Simulation summary

Task: estimate the SevenNet-0 (machine-learned potential) result for a neutral Ru vacancy in RuRh (space group R-3m) (32-atom cell, Ru-rich).
Answer: defect formation energy 1.54 eV